Relaxed structures from a DFT study of V on Al's site at the threading screw (c-type) dislocation in AlN (P63mc)

They can include metastable forms and reference structures, such as a clean host or a free molecule. Learned potentials proposed many of the starting structures, and made any amorphous part.

The defect in the dipole's cell (Al335N336V, charge +1, net moment 1 μB), relaxed in r2SCAN:
672
Lattice="17.0646 -18.8737 2.4891 20.2065 18.8737 -2.4891 0 0 9.9566" pbc="T T T"
N 26.642 11.684 -1.419
N 17.375 11.67 -1.334
N 15.832 14.327 -1.326
N 20.455 11.694 -1.209
N 23.549 11.697 -1.238
N 18.9 14.408 -1.112
N 22 14.406 -1.058
Al 14.23 9.876 -1.022
Al 26.67 9.887 -0.871
Al 15.801 7.214 -0.822
Al 17.351 9.878 -0.767
Al 15.794 12.535 -0.833
N 20.436 17.111 -0.814
Al 25.107 7.205 -0.735
Al 20.45 9.89 -0.654
Al 23.556 9.895 -0.688
Al 25.116 12.583 -0.679
Al 17.347 4.5 -0.551
Al 18.899 7.188 -0.643
Al 22.003 7.195 -0.612
Al 18.895 12.586 -0.631
Al 22.004 12.588 -0.579
Al 20.45 4.497 -0.454
Al 23.559 4.503 -0.497
Al 17.329 15.277 -0.536
Al 20.446 15.28 -0.404
Al 18.902 1.807 -0.221
Al 22.006 1.808 -0.201
N 31.102 1.788 -0.05
N 4.911 4.508 -0.116
Al 23.524 -0.884 0.142
Al 1.794 0.886 0.074
Al 4.893 0.884 0.08
Al 35.947 0.881 0.111
N 7.979 4.613 0.092
Al 14.124 -0.924 0.201
Al 7.936 0.927 0.244
Al 32.747 0.896 0.219
N 9.333 2.072 0.168
N 32.806 4.497 0.187
Al 26.563 -0.93 0.364
N 9.598 7.204 0.402
Al 15.772 -3.581 0.497
Al 6.451 3.595 0.474
N 11.156 9.889 0.548
N 11.068 -4.5 0.598
Al 25.078 -3.601 0.551
N 11.159 4.498 0.587
N 29.765 -4.521 0.688
Al 29.668 -1.432 0.652
Al 11.063 1.496 0.67
N 29.684 4.496 0.687
Al 12.669 -3.528 0.823
Al 7.978 6.345 0.805
N 12.71 7.198 0.76
Al 26.603 -6.35 0.906
Al 31.293 3.52 0.873
Al 9.446 3.768 0.878
N 28.185 7.195 0.889
N 14.258 9.891 0.879
Al 28.08 -3.763 0.994
N 31.448 -1.949 1.019
N 12.875 1.956 1.038
N 26.632 9.88 1.029
N 7.976 -4.484 1.052
N 14.283 4.548 1.098
N 15.818 7.204 1.078
N 17.361 9.893 1.132
N 15.807 12.589 1.063
Al 11.132 -6.282 1.177
N 9.56 -1.736 1.216
N 26.603 4.514 1.158
Al 11.117 6.297 1.167
N 25.074 7.2 1.161
N 20.448 9.896 1.247
N 23.537 9.901 1.212
N 25.088 12.598 1.224
Al 9.574 -8.985 1.319
Al 29.737 -6.318 1.276
N 4.897 -4.474 1.34
N 17.348 4.469 1.349
Al 29.781 6.29 1.283
N 18.901 7.179 1.257
N 21.991 7.187 1.289
Al 12.672 8.989 1.319
N 18.902 12.608 1.269
N 21.994 12.605 1.321
N 28.089 1.829 1.399
N 20.443 4.471 1.447
N 23.537 4.481 1.404
N 17.35 15.317 1.36
Al 8.016 -6.296 1.549
Al 9.564 -3.616 1.507
N 6.424 -1.773 1.521
Al 28.222 8.991 1.47
Al 14.225 11.676 1.473
N 20.446 15.306 1.495
Al 31.314 -3.663 1.585
N 34.37 -1.737 1.604
N 15.773 1.744 1.583
N 25.057 1.78 1.614
Al 12.704 3.675 1.558
Al 14.236 6.337 1.576
Al 15.788 8.998 1.621
N 3.341 -1.767 1.657
N 18.884 1.765 1.68
N 21.986 1.77 1.701
Al 28.184 3.705 1.671
Al 26.649 6.33 1.66
Al 25.099 8.997 1.725
Al 17.344 11.679 1.743
Al 26.651 11.658 1.664
Al 15.786 14.364 1.723
Al 17.334 6.291 1.817
Al 18.894 8.985 1.801
Al 21.997 8.993 1.838
Al 23.551 11.69 1.84
Al 6.465 -3.607 1.91
Al 15.773 3.601 1.918
Al 20.442 6.292 1.921
Al 23.547 6.303 1.876
Al 20.444 11.688 1.867
N 17.31 -0.933 1.998
N 20.433 -0.925 1.997
N 23.538 -0.928 2.047
N 1.791 0.927 1.974
N 4.896 0.931 1.985
N 35.941 0.935 2.004
Al 25.093 3.622 1.997
Al 18.885 14.384 1.965
Al 21.998 14.382 2.019
Al 3.353 -3.597 2.066
N 14.1 -0.979 2.121
N 7.942 0.941 2.108
N 32.728 0.992 2.139
Al 18.883 3.598 2.084
Al 21.99 3.603 2.109
Al 7.88 -0.886 2.217
N 26.58 -0.92 2.223
Al 32.741 -0.939 2.208
Al 10.671 -0.72 2.199
Al 29.355 0.81 2.168
Al 14.138 0.942 2.189
N 18.862 -14.375 2.319
N 18.878 -3.612 2.268
N 21.994 -3.611 2.295
Al 4.888 -0.909 2.326
Al 35.942 -0.906 2.349
Al 17.317 0.907 2.343
Al 26.512 0.908 2.344
Al 20.44 17.071 2.26
N 15.734 -14.374 2.406
N 20.434 -6.294 2.445
N 15.757 -3.619 2.392
Al 1.791 -0.907 2.361
N 29.553 -0.905 2.381
Al 20.429 0.908 2.385
Al 23.518 0.912 2.391
N 10.973 0.996 2.431
N 6.47 3.621 2.38
N 17.312 -11.687 2.505
N 20.425 -11.678 2.479
N 18.875 -8.989 2.518
N 17.321 -6.3 2.493
N 23.55 -6.299 2.549
N 25.106 -3.614 2.456
N 23.523 -11.646 2.603
N 15.765 -9.002 2.628
N 21.983 -8.976 2.555
N 14.193 -11.68 2.681
N 25.103 -8.992 2.74
N 14.209 -6.339 2.69
N 12.64 -3.682 2.728
Al 15.745 -1.77 2.732
Al 18.873 -1.783 2.675
Al 21.98 -1.784 2.702
Al 3.35 1.783 2.662
Al 34.4 1.778 2.749
N 9.551 3.694 2.738
N 8.023 6.325 2.705
Al 20.418 -15.294 2.844
N 26.655 -6.311 2.806
Al 25.066 -1.786 2.843
Al 6.432 1.785 2.767
N 31.291 3.708 2.767
Al 17.312 -15.293 2.858
N 12.64 -8.991 2.882
Al 20.431 -4.479 2.923
N 28.191 -3.645 2.865
Al 14.202 -15.294 3.019
Al 18.875 -12.596 3.024
N 11.07 -11.679 2.991
Al 17.331 -4.48 2.971
Al 23.533 -4.485 3.018
Al 9.491 1.848 3.041
Al 4.906 4.485 2.96
Al 15.772 -12.594 3.123
Al 21.969 -12.587 3.075
Al 17.333 -9.898 3.139
Al 20.427 -9.887 3.106
Al 18.883 -7.185 3.073
Al 21.977 -7.178 3.105
N 11.084 -6.301 3.078
Al 28.188 -1.794 3.134
N 11.159 6.274 3.067
Al 23.515 -9.871 3.225
N 9.533 -8.987 3.217
Al 15.792 -7.204 3.192
N 29.78 -6.281 3.176
Al 14.244 -4.538 3.176
Al 7.975 4.52 3.223
Al 32.899 4.552 3.233
N 29.737 6.309 3.184
N 12.709 8.967 3.219
Al 14.229 -9.889 3.318
Al 25.074 -7.197 3.288
Al 26.609 -4.509 3.312
Al 12.728 -1.958 3.315
Al 31.427 1.985 3.322
Al 12.666 -12.586 3.366
N 7.955 -6.328 3.45
N 9.422 -3.724 3.377
N 28.191 8.995 3.371
N 14.267 11.664 3.371
Al 26.633 -9.883 3.478
Al 12.68 -7.199 3.475
N 31.321 -3.529 3.501
N 12.673 3.519 3.456
N 28.079 3.759 3.524
N 14.252 6.268 3.471
Al 9.564 7.187 3.472
N 15.811 8.97 3.519
Al 11.123 -9.891 3.62
Al 28.187 -7.194 3.592
N 26.605 6.344 3.558
N 25.078 9.002 3.625
Al 11.122 9.877 3.627
N 17.373 11.669 3.639
N 26.633 11.674 3.565
N 15.845 14.356 3.609
Al 11.101 -4.51 3.663
Al 11.074 4.491 3.684
N 17.352 6.264 3.715
N 18.909 8.971 3.7
N 21.996 8.986 3.739
N 23.545 11.703 3.741
Al 9.567 -7.203 3.835
Al 29.722 -4.5 3.764
N 6.425 -3.575 3.819
N 10.964 -1.377 3.795
N 29.647 1.43 3.78
N 15.791 3.559 3.809
Al 29.773 4.532 3.768
N 20.448 6.27 3.821
N 23.536 6.282 3.778
N 20.454 11.693 3.768
N 25.079 3.585 3.904
Al 12.663 7.182 3.85
N 18.905 14.401 3.867
N 22.004 14.408 3.92
N 3.335 -3.57 3.966
N 18.892 3.569 3.982
N 21.989 3.572 4.008
Al 28.219 7.214 3.96
Al 14.228 9.87 3.959
N 7.901 -0.869 4.064
N 32.793 -0.844 4.14
N 14.132 0.863 4.104
Al 26.661 9.884 4.112
Al 15.799 12.549 4.13
Al 7.965 -4.591 4.167
Al 9.286 -2.054 4.201
N 4.876 -0.876 4.226
N 35.951 -0.869 4.244
N 17.318 0.874 4.236
N 26.582 0.897 4.199
Al 14.2 4.481 4.152
Al 15.778 7.183 4.155
Al 25.086 7.23 4.248
Al 17.343 9.872 4.208
N 20.456 17.109 4.162
N 1.788 -0.877 4.26
N 20.439 0.879 4.284
N 23.538 0.881 4.292
Al 12.464 1.762 4.261
Al 27.977 2.067 4.304
Al 26.604 4.613 4.274
Al 18.886 7.184 4.333
Al 20.444 9.888 4.325
Al 23.548 9.904 4.292
Al 18.896 12.58 4.348
Al 25.114 12.587 4.301
Al 4.897 -4.499 4.418
Al 31.272 -1.86 4.392
Al 17.317 4.489 4.425
Al 21.992 7.198 4.367
Al 22.002 12.59 4.4
Al 17.342 15.27 4.447
Al 20.434 4.496 4.524
Al 23.537 4.51 4.482
N 15.815 -1.824 4.628
N 18.908 -1.81 4.574
N 22.031 -1.807 4.604
Al 34.375 -1.798 4.642
N 3.381 1.811 4.562
Al 15.713 1.799 4.603
N 34.48 1.839 4.639
Al 20.452 15.279 4.574
N 20.423 -15.261 4.745
Al 3.342 -1.806 4.742
Al 6.428 -1.807 4.657
N 25.186 -1.803 4.748
N 6.517 1.808 4.668
Al 25.073 1.825 4.742
N 17.308 -15.258 4.757
N 20.454 -4.495 4.824
Al 18.868 1.804 4.75
Al 21.983 1.809 4.783
N 14.189 -15.246 4.912
N 18.876 -12.576 4.924
N 17.34 -4.505 4.87
N 23.58 -4.495 4.922
N 9.7 1.853 4.898
N 4.939 4.499 4.862
N 15.76 -12.57 5.022
N 21.986 -12.57 4.976
N 17.331 -9.893 5.039
N 20.438 -9.881 5.007
N 18.89 -7.192 4.973
N 22.002 -7.184 5.006
N 23.545 -9.874 5.124
N 15.792 -7.224 5.09
N 14.271 -4.612 5.072
N 12.916 -2.073 5.148
N 28.451 -1.788 5.067
Al 17.356 -0.884 5.07
Al 20.456 -0.884 5.074
Al 23.577 -0.879 5.128
Al 1.825 0.887 5.052
Al 4.935 0.881 5.069
Al 36.014 0.889 5.081
N 31.639 2.134 5.138
N 8.058 4.512 5.114
N 32.924 4.64 5.131
Al 17.31 -17.088 5.159
N 14.212 -9.872 5.216
N 25.115 -7.199 5.185
N 26.696 -4.508 5.202
Al 14.311 -0.928 5.226
Al 8.128 0.921 5.173
N 12.653 -12.526 5.255
Al 18.896 -3.578 5.347
Al 26.771 -0.895 5.253
Al 32.999 0.953 5.26
Al 18.873 -14.393 5.397
N 26.668 -9.892 5.376
N 12.651 -7.201 5.377
Al 22.001 -3.579 5.372
N 9.611 7.188 5.37
Al 15.774 -14.389 5.485
N 11.091 -9.881 5.52
N 28.233 -7.208 5.49
Al 20.439 -6.276 5.524
Al 15.798 -3.595 5.458
Al 25.108 -3.581 5.548
Al 6.477 3.578 5.469
N 11.156 9.871 5.526
Al 17.334 -11.694 5.583
Al 20.427 -11.687 5.557
Al 18.886 -8.985 5.595
Al 21.979 -8.976 5.636
Al 17.345 -6.285 5.567
Al 23.541 -6.28 5.629
N 11.089 -4.498 5.563
Al 11.184 -1.5 5.648
Al 29.967 1.491 5.562
N 11.181 4.494 5.578
Al 23.513 -11.672 5.69
Al 15.799 -8.999 5.707
N 9.537 -7.196 5.736
N 29.817 -4.526 5.657
N 29.76 4.516 5.663
N 12.707 7.182 5.747
Al 14.239 -11.666 5.755
Al 25.082 -8.991 5.818
Al 14.271 -6.345 5.782
Al 9.58 3.523 5.801
Al 8.017 6.288 5.776
Al 26.642 -6.302 5.877
Al 12.802 -3.769 5.857
Al 28.22 -3.574 5.891
Al 31.474 3.788 5.922
N 28.192 7.207 5.861
N 14.261 9.871 5.857
Al 12.682 -8.988 5.959
N 9.373 -1.957 6.014
N 14.272 4.479 6.034
N 26.644 9.901 6.011
N 15.84 12.538 6.03
Al 11.13 -11.668 6.076
Al 11.131 -6.297 6.142
N 7.963 -4.548 6.072
N 28.191 1.909 6.148
N 15.813 7.18 6.051
N 25.085 7.207 6.148
N 17.369 9.87 6.107
N 12.688 1.732 6.2
N 26.635 4.534 6.174
Al 11.114 6.275 6.157
N 18.906 7.173 6.234
N 20.453 9.892 6.226
N 23.543 9.905 6.192
N 18.911 12.598 6.25
N 25.101 12.609 6.2
Al 9.575 -8.984 6.295
Al 29.738 -6.311 6.262
N 4.896 -4.467 6.319
N 31.369 -1.843 6.278
N 17.351 4.47 6.327
Al 29.788 6.314 6.254
N 21.998 7.184 6.268
Al 12.674 8.974 6.298
N 22.002 12.606 6.3
N 20.454 4.469 6.425
N 23.555 4.472 6.383
Al 28.229 9.003 6.448
Al 14.238 11.655 6.441
N 17.362 15.3 6.354
Al 9.542 -3.676 6.534
N 34.428 -1.765 6.541
N 15.824 1.771 6.507
Al 12.683 3.612 6.489
Al 14.232 6.291 6.53
N 20.459 15.306 6.473
Al 8.01 -6.335 6.551
Al 31.322 -3.702 6.583
N 3.36 -1.763 6.643
N 6.473 -1.744 6.553
N 25.155 1.754 6.638
Al 28.227 3.67 6.615
Al 15.789 8.978 6.594
Al 26.675 11.691 6.642
N 18.907 1.768 6.652
N 22.02 1.767 6.683
Al 26.665 6.342 6.652
Al 25.109 9.008 6.705
Al 17.36 11.65 6.722
Al 15.833 14.282 6.73
V 29.755 -0.929 6.8
Al 17.338 6.289 6.795
Al 18.901 8.976 6.779
Al 22.004 8.992 6.817
Al 20.454 11.685 6.846
Al 23.563 11.696 6.818
Al 6.471 -3.601 6.889
Al 15.781 3.605 6.895
Al 20.449 6.289 6.899
Al 23.557 6.299 6.854
Al 18.902 14.377 6.943
Al 3.358 -3.594 7.049
N 17.356 -0.932 6.976
N 20.466 -0.924 6.975
N 23.596 -0.927 7.022
N 1.823 0.928 6.953
N 4.942 0.933 6.965
N 36.001 0.935 6.985
Al 25.123 3.614 6.977
Al 22.011 14.384 6.997
N 17.339 -17.056 7.057
N 14.307 -0.944 7.091
N 30.3 0.637 7.112
N 8.15 0.977 7.094
N 32.99 0.952 7.111
Al 18.892 3.599 7.059
Al 22.004 3.601 7.089
N 18.895 -3.61 7.247
N 26.823 -0.963 7.173
Al 8.107 -0.944 7.162
Al 32.923 -0.882 7.21
Al 11.577 0.714 7.18
Al 14.367 0.883 7.201
Al 20.459 17.071 7.241
N 18.884 -14.372 7.297
N 22.01 -3.61 7.271
Al 1.809 -0.906 7.341
Al 4.926 -0.907 7.309
Al 35.974 -0.906 7.328
Al 17.358 0.909 7.317
Al 26.779 0.958 7.259
N 15.775 -14.357 7.384
N 20.443 -6.295 7.424
N 15.781 -3.621 7.364
N 25.128 -3.613 7.442
N 11.275 -1.003 7.411
Al 20.455 0.909 7.361
Al 23.576 0.913 7.367
N 6.492 3.618 7.364
N 17.328 -11.679 7.483
N 20.439 -11.682 7.458
N 18.884 -8.988 7.496
N 21.993 -8.985 7.535
N 17.333 -6.3 7.469
N 23.557 -6.299 7.529
N 23.547 -11.679 7.586
N 15.779 -8.987 7.607
Al 3.378 1.784 7.638
N 14.228 -11.633 7.655
N 25.105 -9.007 7.715
N 14.227 -6.324 7.683
N 12.697 -3.697 7.717
Al 18.903 -1.782 7.656
Al 22.011 -1.782 7.677
Al 6.504 1.768 7.703
N 9.609 3.678 7.706
N 8.036 6.334 7.668
Al 17.337 -15.289 7.838
Al 20.438 -15.295 7.822
N 26.657 -6.35 7.767
N 28.217 -3.715 7.787
Al 15.818 -1.786 7.753
Al 25.136 -1.768 7.779
Al 34.481 1.79 7.776
N 31.321 3.63 7.782
N 12.648 -8.976 7.86
Al 17.345 -4.484 7.946
Al 20.443 -4.479 7.902
Al 4.917 4.478 7.941
Al 14.245 -15.267 7.981
Al 18.886 -12.594 8.003
N 11.092 -11.654 7.98
N 11.089 -6.274 8.043
Al 23.542 -4.481 8
Al 12.758 -1.852 8.023
Al 31.435 1.777 8.036
Al 15.788 -12.579 8.097
Al 21.982 -12.597 8.056
Al 17.341 -9.892 8.119
Al 20.434 -9.89 8.085
Al 18.89 -7.185 8.051
Al 21.984 -7.183 8.083
N 11.162 6.294 8.059
Al 23.525 -9.894 8.201
N 9.538 -8.966 8.196
Al 15.804 -7.195 8.179
N 29.777 -6.322 8.163
Al 26.615 -4.561 8.249
Al 14.274 -4.521 8.204
Al 8.003 4.533 8.152
N 29.736 6.263 8.155
N 12.711 8.978 8.197
Al 14.244 -9.862 8.3
Al 25.073 -7.215 8.261
Al 9.52 1.954 8.292
Al 32.909 4.501 8.256
N 28.196 8.979 8.348
N 14.266 11.665 8.342
Al 12.718 -12.511 8.356
Al 12.684 -7.184 8.448
N 7.995 -6.269 8.446
N 31.411 -3.751 8.444
N 9.574 -3.523 8.432
Al 28.08 -2.007 8.39
N 12.825 3.719 8.359
N 14.292 6.323 8.431
Al 26.632 -9.901 8.454
N 28.186 3.523 8.527
N 26.643 6.286 8.546
Al 9.566 7.189 8.456
N 15.822 8.989 8.495
Al 11.128 -9.87 8.602
Al 28.183 -7.217 8.575
Al 11.146 4.505 8.644
N 25.093 8.988 8.602
Al 11.12 9.872 8.606
Al 11.173 -4.493 8.661
Al 29.75 -4.546 8.745
N 29.823 -1.339 8.658
N 17.365 6.274 8.697
N 18.915 8.973 8.68
N 22.002 8.983 8.717
Al 9.584 -7.182 8.826
N 6.455 -3.56 8.78
N 11.285 1.37 8.776
N 15.823 3.572 8.805
Al 29.809 4.484 8.753
N 20.458 6.271 8.799
N 23.548 6.274 8.752
Al 12.679 7.197 8.816
N 3.353 -3.569 8.947
N 25.099 3.568 8.871
Al 28.233 7.196 8.948
N 14.348 0.865 9.048
N 18.912 3.57 8.958
N 22.005 3.572 8.987
Al 8.045 -4.482 9.126
Al 31.519 -2.024 9.139
N 8.114 -0.864 9.077
N 32.929 -0.858 9.064
Al 9.778 -1.764 9.234
N 1.806 -0.877 9.239
N 4.929 -0.874 9.202
N 35.974 -0.875 9.229
N 17.372 0.875 9.216
N 26.717 0.863 9.179
Al 12.962 2.049 9.183
Al 26.661 4.527 9.229
Al 14.281 4.588 9.151
N 20.46 0.878 9.26
N 23.565 0.874 9.261
Al 4.927 -4.487 9.394
N 3.345 1.812 9.537
Al 28.162 1.928 9.523
Al 6.531 -1.799 9.573
N 18.876 -1.809 9.557
N 21.992 -1.811 9.576
N 6.436 1.825 9.598
Al 15.818 1.805 9.644
N 17.323 -15.257 9.739
N 20.437 -15.26 9.722
Al 3.374 -1.802 9.712
N 15.737 -1.81 9.654
N 25.084 -1.818 9.674
Al 34.413 -1.8 9.655
Al 25.124 1.812 9.669
N 34.346 1.808 9.68
N 17.314 -4.498 9.849
N 20.436 -4.496 9.802
N 14.212 -15.249 9.887
N 18.878 -12.573 9.903
N 23.549 -4.506 9.899
N 12.555 -1.858 9.88
N 15.763 -12.566 9.998
N 21.989 -12.576 9.956
N 17.322 -9.884 10.019
N 20.433 -9.883 9.985
N 18.877 -7.189 9.952
N 21.989 -7.189 9.983
Al 17.341 -17.087 10.142
N 23.537 -9.883 10.099
N 15.766 -7.198 10.077
N 26.616 -4.61 10.148
N 14.192 -4.516 10.095
Al 17.317 -0.882 10.059
Al 20.431 -0.885 10.052
N 14.204 -9.876 10.2
N 25.089 -7.23 10.16
N 27.962 -2.077 10.202
N 12.654 -12.564 10.256
N 12.635 -7.196 10.347
Al 18.878 -3.579 10.325
Al 18.883 -14.391 10.375
N 26.664 -9.894 10.355
Al 21.981 -3.581 10.35
Al 15.782 -14.383 10.46
Al 20.428 -11.689 10.535
N 11.088 -9.891 10.5
N 28.218 -7.217 10.477
Al 20.429 -6.277 10.502
Al 17.333 -11.689 10.561
Al 18.881 -8.983 10.574
Al 21.974 -8.98 10.611
Al 17.331 -6.278 10.551
Al 23.528 -6.289 10.604
Al 14.237 -11.676 10.742
Al 23.517 -11.677 10.66
Al 15.786 -8.986 10.688
N 9.54 -7.192 10.723
Al 25.071 -9.006 10.796
Al 14.229 -6.294 10.755
Al 12.676 -8.984 10.939
Al 11.125 -11.685 11.051
N 17.291 -17.062 12.043
